DFT results

Calculations on the (100) surface plane of Sr3Cu2Ga7 (C2/m) (film 13.7 angstroms in thickness) with PET-OMAD-S (machine-learned potential) yield a surface energy of 0.78 J m⁻².

Calculations on the (101) surface of RbIF (I4/mmm) (8.1 Å film) with r2SCAN meta-GGA yield a surface energy of 0.16 J m⁻².

Calculations on the (101) surface plane of MgLa2P2 (P4/mbm) (film 10.6 angstroms in thickness) with HSE06 hybrid DFT (remark: doubtful: it includes the strain energy of another functional's geometry) yield a surface energy of 1.44 J m⁻².

Calculations on the (100) surface plane of IrB (Cmcm) (film 6.0 angstroms in thickness) with HSE06 hybrid DFT (remark: doubtful: it includes the strain energy of another functional's geometry) yield a surface energy of 2.71 J m⁻².

Calculations on the (10-10) surface plane of MnSn (P6/mmm) (film 12.3 angstroms in thickness) with PET-OMat-S (machine-learned potential) yield a surface energy of 1.03 J m⁻².

Calculations on the (101) surface of Ti4SiBi2 (I4/mcm) (4.4 Å film) with HSEsol (remark: doubtful: it includes the strain energy of another functional's geometry) yield a surface energy of 1.49 J m⁻².

Calculations on the (001) surface plane of Ti6CN2 (P42/mnm) (film 18.2 angstroms in thickness) with r²SCAN+D3(BJ)-ATM yield a surface energy of 3.17 J m⁻².

With PET-OMat-S (machine-learned potential), we obtain for the (11-20) surface plane of ScInAl2N4 (P3m1) (film 8.3 angstroms in thickness) a surface energy of 1.33 J m⁻².

With PET-OMat-S (machine-learned potential), we obtain for the (100) surface plane of Nb8Mn (I4/mmm) (film 19.3 angstroms in thickness) a surface energy of 2.20 J m⁻².

Calculations on the (11-20) surface plane of CuGeAsS (R3m) (film 3.8 angstroms in thickness) with DFT (PBEsol) yield a surface energy of 0.51 J m⁻².

Calculations on the (110) surface plane of LaHfRh2 (P4/mmm) (film 4.6 angstroms in thickness) with DFT (PBEsol) yield a surface energy of 1.20 J m⁻².

Calculations on the (001) surface of SnF3 (Fm-3m) (4.3 Å film) with DFT-LDA (remark: doubtful: it includes the strain energy of another functional's geometry) yield a surface energy of 0.32 J m⁻².

Calculations on the (100) surface plane of Au2PdSn (I-4m2) (film 4.1 angstroms in thickness) with DFT (PBEsol) yield a surface energy of 1.05 J m⁻².

With r²SCAN+D3(BJ)-ATM, we obtain for the (100) surface plane of CsSbF4 (C2) (film 11.3 angstroms in thickness) a surface energy of 0.17 J m⁻².

With DFT (PBEsol), we obtain for the (11-20) surface of InAlSe2 (R3m) (7.4 Å film) a surface energy of 0.28 J m⁻².

With HISS, we obtain for the (010) surface plane of Cu2Ni3Sn2 (Cm) (film 5.8 angstroms in thickness) (remark: doubtful: it includes the strain energy of another functional's geometry) a surface energy of 1.10 J m⁻².